Simulation summary

## wet-etch step in which HF and H3O⁺ in water jointly break the Al-N bond of the AlN cluster model AlCl2(H2O)-NHAl(OH)2(H2O), via initial addition of the incoming ligand to the metal, 1 M etchant as a preformed complex, 3 added explicit waters
LC-ωPBE-D3(BJ)/SMD//B3LYP-D4 results
remark: this method missed its lab check; the metal has fewer neighbors than in many solids, so may react far more easily than its film; the metal may hold too few waters; ωB97M-V's barriers on metals are below measured ones; forms with a further bridge, which can be much lower, were left out
Gibbs energy of activation at 25 °C taken as the largest increase from the reactants or any preceding minimum: 61.3 kJ mol⁻¹
log10 of the pseudo-first-order Eyring rate constant per bond in s⁻¹ at 25 °C and 1 mol/L preassociated etchant: 2.0

## the aqueous oxidation of the Si-H bond of Si(OH)-H on an edge of a ten-atom cage cut from silicon and capped with H, as on a (100) face (a cluster model of silicon) by ClO⁻, 3 further explicit waters, etchant at 1 mol/L, multistep oxidation
ωB97M-V/SMD//B3LYP-D4 results
remark: this method missed its lab check; only the oxidant's O transfer was searched, and its Cl transfer may be much faster
Gibbs energy of activation at 25 °C taken as the largest increase from the reactants or any preceding minimum: 65.4 kJ mol⁻¹
decadic logarithm of the Eyring–Polanyi rate per bond in s⁻¹ at 25 °C with etchant at 1 mol dm⁻³: 1.3
log_10 of the per-bond second-order Eyring rate constant (M⁻¹ s⁻¹) at 25 °C in the dilute limit: 1.3

## OH⁻-induced splitting of Sn(OH)-OSnOH (SnO model cluster) at its Sn–O bond under aqueous conditions, 3 further explicit waters, etchant at 1 mol/L, hydrolysis
ωB97M-V/SMD//B3LYP-D4 results
remark: this method missed its lab check; rough, as its top isn't a saddle; the metal has fewer neighbors than in many solids, so may react far more easily than its film; the metal may hold too few waters; ωB97M-V's barriers on metals are below measured ones; forms with a further bridge, which can be much lower, were left out
Gibbs energy of activation at 25 °C taken as the largest increase from the reactants or any preceding minimum: 30.7 kJ mol⁻¹
decadic logarithm of the Eyring–Polanyi rate per bond in s⁻¹ at 25 °C with etchant at 1 mol dm⁻³: 7.4

## water-driven Si-H bond cleavage of the silicon native oxide model Si(OSiH<sub>3</sub>)<sub>2</sub>(SiH<sub>3</sub>)-H in aqueous solution with H<sub>3</sub>PO<sub>4</sub> assisting, 3 further explicit waters, etchant at 1 mol/L, an alternative to the lowest path found, associative path
PBE0-D3(BJ)/SMD//B3LYP-D4 results
remark: this method missed its lab check
Gibbs energy of activation at 25 °C taken as the largest increase from the reactants or any preceding minimum: 93.2 kJ mol⁻¹

## Si(OH)<sub>3</sub>–OSiH<sub>3</sub> + H<sub>3</sub>O⁺(aq) (Si–O acid hydrolysis, SiO<sub>2</sub> cluster model), 4 further explicit waters, etchant at 1 mol/L, associative path
ωB97M-V/C-PCM//B3LYP-D4 results
remark: this method missed its lab check; probably too high, as the hydronium must stay beside the bond
Gibbs energy of activation at 25 °C taken as the largest increase from the reactants or any preceding minimum: 83.3 kJ mol⁻¹
decadic logarithm of the Eyring–Polanyi rate per bond in s⁻¹ at 25 °C with etchant at 1 mol dm⁻³: -1.8

## the aqueous oxidation of the Si-H bond of Si(OH)3-H by H2O2 with HCl, 3 further explicit waters, etchant at 1 mol/L, its parts already together, multistep oxidation
LC-ωPBE-D3(BJ)/SMD//B3LYP-D4 results
remark: this method missed its lab check
Gibbs energy of activation at 25 °C taken as the largest increase from the reactants or any preceding minimum: 126.4 kJ mol⁻¹
log10 of the pseudo-first-order Eyring rate constant per bond in s⁻¹ at 25 °C and 1 mol/L preassociated etchant: -9.4

## Zr-O bond scission by aqueous HF<sub>2</sub>⁻ in ZrF<sub>3</sub>-OSi(OH)<sub>3</sub> (a model cluster for Zr silicate), 3 further explicit waters, etchant at 1 mol/L, a path on which the metal first binds the new group
ωB97M-V/C-PCM//B3LYP-D4 results
remark: this method missed its lab check; the metal has fewer neighbors than in many solids, so may react far more easily than its film; the metal may hold too few waters; ωB97M-V's barriers on metals are below measured ones; forms with a further bridge, which can be much lower, were left out
Gibbs energy of activation at 25 °C taken as the largest increase from the reactants or any preceding minimum: 38.3 kJ mol⁻¹
decadic logarithm of the Eyring–Polanyi rate per bond in s⁻¹ at 25 °C with etchant at 1 mol dm⁻³: 6.1

## aqueous reaction of water with the Ta<sub>2</sub>O<sub>5</sub> model cluster TaO(OH)<sub>2</sub>-OTaO(OH)<sub>2</sub> that breaks the Ta–O bond, 6 further explicit waters, in pure water, hydrolysis
r²SCAN-D4/SMD//B3LYP-D4 results
remark: this method missed its lab check; the metal has fewer neighbors than in many solids, so may react far more easily than its film; the metal may hold too few waters; ωB97M-V's barriers on metals are below measured ones; forms with a further bridge, which can be much lower, were left out
Gibbs energy of activation at 25 °C taken as the largest increase from the reactants or any preceding minimum: 66.3 kJ mol⁻¹
common logarithm of the transition-state theory (TST) rate per bond per second in pure water at 25 °C: 1.2

## F⁻ attack on B(OH)<sub>2</sub>–OSi(OH)<sub>3</sub> with B–O bond rupture in water (molecular model of borosilicate glass), 2 further explicit waters, etchant at 1 mol/L, associative path
DLPNO-CCSD(T)/CBS//B3LYP-D4 plus ωB97M-V/SMD solvation results
remark: this method missed its lab check
Gibbs energy of activation at 25 °C taken as the largest increase from the reactants or any preceding minimum: 73.8 kJ mol⁻¹
decadic logarithm of the Eyring–Polanyi rate per bond in s⁻¹ at 25 °C with etchant at 1 mol dm⁻³: -0.1

## reaction of HF(aq) with the low-k SiOCH model cluster Si(CH<sub>3</sub>)(OH)<sub>2</sub>-OSiH<sub>3</sub> that cleaves the Si–O bond, 1 further explicit water, etchant at 1 mol/L, associative path
ωB97M-V/C-PCM//B3LYP-D4 results
remark: this method missed its lab check
Gibbs energy of activation at 25 °C taken as the largest increase from the reactants or any preceding minimum: 92.9 kJ mol⁻¹
decadic logarithm of the Eyring–Polanyi rate per bond in s⁻¹ at 25 °C with etchant at 1 mol dm⁻³: -3.5

## the aqueous cleavage of the Ge-Si bond of GeH2(OH)-SiH3 (a cluster model of SiGe) by F⁻ with NH4⁺, 3 further explicit waters, etchant at 1 mol/L, its parts already together, associative path
r²SCAN-D4/SMD//B3LYP-D4 results
remark: this method missed its lab check; ωB97M-V's barriers for Ge and SiGe are far above those from measured etch rates
Gibbs energy of activation at 25 °C taken as the largest increase from the reactants or any preceding minimum: 136.3 kJ mol⁻¹
log10 of the pseudo-first-order Eyring rate constant per bond in s⁻¹ at 25 °C and 1 mol/L preassociated etchant: -11.1

## combined attack of HF and H<sub>3</sub>O⁺ in water that cleaves the W–N bond of the oxidized tungsten nitride surface model WO<sub>2</sub>(OH)-NHWO<sub>2</sub>OH, 3 further explicit waters, etchant at 1 mol/L, its parts already together, an alternative to the lowest path found, a path on which the metal first binds the new group
LC-ωPBE-D3(BJ)/SMD//B3LYP-D4 results
remark: this method missed its lab check; the metal has fewer neighbors than in many solids, so may react far more easily than its film; the metal may hold too few waters; ωB97M-V's barriers on metals are below measured ones; forms with a further bridge, which can be much lower, were left out
Gibbs energy of activation at 25 °C taken as the largest increase from the reactants or any preceding minimum: 33.6 kJ mol⁻¹